Within RPBE, ordered In0.5Ga0.5S [P4/mmm] is found to have a lowest zone-center optical phonon frequency (negative if imaginary) of 62.26 cm⁻¹.
Ga4C [P-43m] was studied in rev-vdW-DF2, where its lowest zone-center optical phonon frequency (negative if imaginary) equals 37.64 cm⁻¹.
InGa2BSb4 [Pmm2] was studied in PET-OMat-S (machine-learned potential), where its lowest zone-center optical phonon frequency (negative if imaginary) equals 38.75 cm⁻¹.
CsMgBr3 [P6_3/mmc] was studied in GGA-PBEsol, where its lowest zone-center optical phonon frequency (negative if imaginary) equals 28.95 cm⁻¹.
Within SevenNet-0 (machine-learned potential), ordered Rb0.5Na0.5HO [Pm] (+1% biaxial strain in the (001) plane) is found to have a lowest zone-center optical phonon frequency (negative if imaginary) of 67.58 cm⁻¹.
Sc2LuAlO6 [R3] was studied in GGA-PBE, where its lowest zone-center optical phonon frequency (negative if imaginary) equals 151.2 cm⁻¹.
Within GGA-PBEsol, an ultrathin sheet of Hf2ZrS2Se4 (+2.25% uniaxial strain in its plane, at right angles to a shortest lattice vector, other dimensions held) is found to have a lowest zone-center optical phonon frequency (negative if imaginary) of 49.64 cm⁻¹.
Nb3Si [Pm-3m] was studied in GGA-PBE, where its lowest zone-center optical phonon frequency (negative if imaginary) equals 201.5 cm⁻¹.
CdCl2 [R-3m] (+1.5% biaxial strain in the (0001) plane, other dimensions held) was studied in r²SCAN+D3(BJ), where its lowest zone-center optical phonon frequency (negative if imaginary) equals 134.1 cm⁻¹.
Within rigid-ion Morse (force field), cassiterite (SnO2) (-3% biaxial strain in the (001) plane) is found to have a lowest zone-center optical phonon frequency (negative if imaginary) of 134.7 cm⁻¹.
TiWN2 [P-6m2] (at 4 GPa) was studied in r2SCAN meta-GGA, where its lowest zone-center optical phonon frequency (negative if imaginary) equals 159.6 cm⁻¹.
GaAl2As3 [P3m1] (+2.4% biaxial strain in the (0001) plane) was studied in r2SCAN meta-GGA, where its lowest zone-center optical phonon frequency (negative if imaginary) equals 65.03 cm⁻¹.
Within MACE-MPA-0 (machine-learned potential), Fe2PtNi [Cmmm] is found to have a lowest zone-center optical phonon frequency (negative if imaginary) of 99.64 cm⁻¹.
wurtzite ZnO [P63mc] (+2% uniaxial strain along [11-20], other dimensions held) was studied in PET-MAD-S 1.6 (machine-learned potential), where its lowest zone-center optical phonon frequency (negative if imaginary) equals 93.92 cm⁻¹.
NiTe [P6_3/mmc] (on the lattice of PdTe) was studied in MACE-MPA-0 (machine-learned potential), where its lowest zone-center optical phonon frequency (negative if imaginary) equals 73.99 cm⁻¹.
PbCdSSe [P4/mmm] was studied in PET-OMat-S (machine-learned potential), where its lowest zone-center optical phonon frequency (negative if imaginary) equals -73.65 cm⁻¹.